CCCCC* → CCC* + C2* on Rh(211) by r²SCAN+rVV10//rev-vdW-DF2 (remark: not checked against measurements; the slab's lower magnetic state isn't used) => reaction energy (each species adsorbed separately) -0.80 eV